Computed values

At the transition-state theory on r2SCAN+rVV10 level, the reaction C4H9S* + H* → BuSH at a full inhibitor layer of butanethiol (bound by BuSH + OH* → C4H9S* + H2O; 3.3 per nm²) on a-HfO2 with a surface OH coverage of 6.7 per nm² (1.19 nm² cell) (remark: this method missed its lab check on layers' densities and losses; one patch of a glass that a learned potential made) shows an Arrhenius Ea,fwd at 250 °C of 0.86 eV, a log10 of the forward Arrhenius prefactor in s⁻¹ at 250 °C of 12.7, a log10 of the forward rate coefficient in s⁻¹ at 250 °C of 4.4, a common logarithm of the rate coefficient for the reverse process (per second) at 250 °C of 12.6, a kB T² d ln k_des/dT for the gaseous product at 250 °C of 1.31 eV and a log10 of the pre-exponential of the product desorption step in s⁻¹ at 250 °C of 17.7.
At the transition-state theory on rev-vdW-DF2//r2SCAN+rVV10 level, the reaction C2H5S* → C2H4 + SH* at a full inhibitor layer of ethanethiol (bound by EtSH → C2H5S* + ½ H2; 6.1 per nm²) on clean (111) facet of Cu (1.48 nm² cell) (remark: r2SCAN+rVV10 missed its lab check on layers' densities and losses; with estimated vibrations) shows an Arrhenius Ea,fwd at 250 °C of 1.55 eV, a log10 of the forward rate coefficient in s⁻¹ at 250 °C of -1.6 and a common logarithm of the rate coefficient for the reverse process (per second) at 250 °C of 7.5.